According to r2SCAN, HfB12 (Fm-3m) has a colour CIELAB (L*) of 55, a colour CIELAB (a*) of 19, a colour CIELAB (b*) of -10 and a colour CIELAB (C*) of 22.
At the r2SCAN level, CrPTe (P213) shows an other spins edge below the valence band top of 0.26 eV and an other spins edge above the conduction band bottom of 0.30 eV.
According to r2SCAN, Ba2Pd6GaAs (R-3m) has a reflectance (450 nm) of 51 %, a reflectance (550 nm) of 49 %, a reflectance (633 nm) of 47 % and a reflectance (650 nm) of 48 %.
According to r2SCAN+U, NpCs₃Br₆ (P2₁/c, No. 14) has a nearest neighbours (Np–Br) of 2.90 Å and a nearest neighbours (Cs–Br) of 3.53 Å.
At the r2SCAN level, Ni₇Fe₂ (P3̄1m, No. 162) shows a resistivity times mean free path along worst axis of 10.3 ×10⁻¹⁶ Ω m² and a spin polarisation of current of 76 %.
At the r2SCAN level, FeBON (P4/nmm, No. 129) shows a volume of 8.3 Å³/atom.
At the r2SCAN level, SrGaO₄B (Pbam, No. 55) (remark: elastically unstable) shows a density of 3.74 g/cm³.
According to r2SCAN, Cd₂Ge₂AsP₃ (C2, No. 5) has a field gradient Vzz (Cd) of 5.49 ×10²¹ V/m², a field gradient's asymmetry (Cd) of 0.20, a field gradient Vzz (Ge) of 0.33 ×10²¹ V/m², a field gradient's asymmetry (Ge) of 0.92, a quadrupole coupling size (Ge) of 1.56 MHz and a highest NQR line (Ge) of 0.241 MHz.